Calculated properties

1. Ru4TaTi5 in P4/mmm, No. 123: r2SCAN meta-GGA (remark: metallic, and in good metals electrons carry most of the heat) Pugh's ductility index (B/G) 2.01, longitudinal sound velocity 6.17 km/s, transverse acoustic velocity 3.38 km/s, Debye velocity 3.76 km/s, Debye temperature θD 454 K, lower limit of lattice thermal conductivity 1.2 W m⁻¹ K⁻¹
2. ZnGaAsS in R3m: r²SCAN shifted to the HSE06 gap refractive index perpendicular to the c axis at 589 nm 3.08, refractive index for 589 nm light polarised parallel to the c-axis 2.91
3. BiIn4Sn in Pmmn, No. 59: r2SCAN meta-GGA density of states at the Fermi level 0.46 per eV per atom
4. Li2O16S5 in C2/c, No. 15: r2SCAN meta-GGA enthalpy of formation -1.44 eV per atom
5. C12H22B12Cl12N4 in P-1, No. 2: r²SCAN + spin-orbit coupling VB spin splitting 0.00 meV, linear-in-k valence-band spin-splitting parameter 0.00 eV Å, CB spin splitting 0.00 meV, SOC-induced spin-splitting parameter α (conduction band) 0.00 eV Å
6. Ba2MnS4 in I4/mmm, No. 139: r²SCAN+rVV10 atomic volume 24.6 Å³/atom
7. AgSb4Te7 in P-3m1, No. 164: r²SCAN+rVV10 elastic shear modulus 15.2 GPa, elastic modulus 39.5 GPa, Poisson's ratio σ 0.30, D_calc 6.61 g/cm3, hydrostatic bulk modulus 31.6 GPa, universal anisotropy 0.71
8. LaNi2 in I41/amd: r2SCAN meta-GGA interband part of Im ε(ω) at a photon energy of 0.5 eV 40, interband part of Im ε(ω) at a photon energy of 0.75 eV 35, interband part of Im ε(ω) at a photon energy of 1 eV 31, interband part of Im ε(ω) at a photon energy of 1.25 eV 31, interband part of Im ε(ω) at a photon energy of 1.5 eV 27, interband part of Im ε(ω) at a photon energy of 2 eV 29
9. Y2PS in R-3m: r2SCAN meta-GGA number of 4d electrons per yttrium atom in filled states 2.0, number of 3p electrons per phosphorus atom in filled states 4.0, DOS-weighted average of E − EF over occupied P 3p states -3.39 eV, number of 3p electrons per sulfur atom in filled states 4.7, DOS-weighted average of E − EF over occupied S 3p states -5.18 eV
10. Cu2Ga2TeS3 in C2: GW (G0W0@r²SCAN) Z(VBM) 0.72, Z_CBM 0.78
11. FFrO7P2Si in P2_1, No. 4: r2SCAN meta-GGA Vzz(Fr) 7.12 ×10²¹ V/m², (Vxx − Vyy)/Vzz at the Fr site 0.82, Vzz(Si) -1.07 ×10²¹ V/m², (Vxx − Vyy)/Vzz at the Si site 0.22, Vzz(F) 12.4 ×10²¹ V/m², (Vxx − Vyy)/Vzz at the F site 0.05
12. Hf2Al3 in P4/m: r2SCAN meta-GGA density of states at the Fermi level with spin-orbit coupling 0.48 per eV per atom, atomisation energy per atom including spin-orbit effects 5.01 eV per atom
13. NaLuPo2 in R-3m: r²SCAN + spin-orbit coupling VB spin splitting 0.00 meV, linear-in-k valence-band spin-splitting parameter 0.00 eV Å, CB spin splitting 0.00 meV, SOC-induced spin-splitting parameter α (conduction band) 0.00 eV Å
14. AlNiO6Te in P4_2nm, No. 102: r²SCAN+U shifted to the HSE06 gap long-wavelength refractive index 2.25, clamped-ion dielectric permittivity ε(∞) 5.05, n(589 nm) 2.54, Δn (long-wavelength limit) 0.311, birefringence at 589 nm 0.375, E_onset (direct absorption, α = 1/μm) 2.20 eV
15. KO6ScSe2 in Pnma, No. 62: r2SCAN meta-GGA energy separation between the two highest valence bands 0.19 eV
16. Li3NpS4 in P2/c, No. 13: r2SCAN meta-GGA C11 67.2 GPa, C12 24.6 GPa, C13 25.0 GPa, C22 70.7 GPa, C23 24.0 GPa, C33 84.6 GPa
17. LiN2O6Tl in C2/c, No. 15: r2SCAN meta-GGA mean Bader charge on lithium atoms 0.92 e, mean Bader charge on thallium atoms 0.86 e, mean Bader charge on nitrogen atoms 0.90 e, mean Bader charge on oxygen atoms -0.60 e
18. RbTlCdSe2 in C2/m: r²SCAN+rVV10 avg. Bader vol. (Rb) 28.7 Å3, avg. Bader vol. (Tl) 36.4 Å3, avg. Bader vol. (Cd) 21.7 Å3, avg. Bader vol. (Se) 37.5 Å3
19. Ge4Mn12N3 in P4/m, No. 83: r2SCAN meta-GGA number of 2p electrons per nitrogen atom in filled states 4.4, DOS-weighted average of E − EF over occupied N 2p states -5.95 eV
20. CuNiRhS4 in Imma, No. 74: r2SCAN meta-GGA Pugh's ductility index (B/G) 2.52, longitudinal sound velocity 5.85 km/s, transverse acoustic velocity 2.98 km/s, Debye velocity 3.34 km/s, Debye temperature θD 393 K, lower limit of lattice thermal conductivity 1.0 W m⁻¹ K⁻¹
21. CsHfRbTe3 in C2/c, No. 15: r²SCAN+rVV10 avg. Bader vol. (Cs) 43.1 Å3, avg. Bader vol. (Rb) 30.5 Å3, avg. Bader vol. (Hf) 16.8 Å3, avg. Bader vol. (Te) 53.5 Å3
22. C2Nb4Zn in Cmcm, No. 63: r2SCAN meta-GGA C11 359 GPa, C12 169 GPa, C13 149 GPa, C22 302 GPa, C23 166 GPa, C33 347 GPa
23. Al12PdY4 in Im-3m, No. 229: r2SCAN meta-GGA intensity reflection coefficient at 450 nm 58 %, intensity reflection coefficient at 550 nm 58 %, intensity reflection coefficient at 633 nm 57 %, intensity reflection coefficient at 650 nm 57 %
24. Rb3UNp2S6 in C2/m: r²SCAN+rVV10 hole effective mass along a 1.9 m_e, effective mass of holes in the b direction 2.0 m_e
25. C15H10MnO7 in C2/c, No. 15: r²SCAN+rVV10 conduction-band effective mass 4.50 m_e
26. Co2O7PV in Cm, No. 8: r²SCAN+U avg. spin mag. moment per Co (own + induced) 3 μ_B
27. Mg6Sr2Zn in C2/m, No. 12: r2SCAN meta-GGA plasma frequency ωp 4.10 eV, root mean square (RMS) electron velocity on the Fermi surface 5.76 ×10⁵ m/s, interconnect figure of merit ρλ 18.0 ×10⁻¹⁶ Ω m², lowest plasma frequency ωp 3.82 eV, maximum plasma frequency 4.31 eV, ρ × λ (best axis) 16.5 ×10⁻¹⁶ Ω m²
28. Co3Ni2Pt3 in Immm, No. 71: r2SCAN meta-GGA elastic shear modulus 94.7 GPa, elastic modulus 248 GPa, Poisson's ratio σ 0.31, D_calc 14.4 g/cm3, hydrostatic bulk modulus 215 GPa, universal anisotropy 0.91
29. Tutton salt Tl2Zn(SeO4)2·6H2O: r2SCAN meta-GGA NN H–O separation 0.98 Å, NN Se–O separation 1.64 Å, NN Zn–O separation 2.04 Å, NN Tl–O separation 2.80 Å
30. AuCuGa2Te4 in I-42m, No. 121: r²SCAN+rVV10 real part of the dielectric function at 633 nm 9.5, ε″(633 nm) 5.6
31. Ba6Nb2O11 in P1, No. 1: r2SCAN meta-GGA C11 121 GPa, C12 61.8 GPa, C13 60.6 GPa, C22 132 GPa, C23 64.9 GPa, C33 165 GPa
32. FrGaH4 in P4_2/nmc, No. 137: r2SCAN meta-GGA theoretical band gap Eg 5.09 eV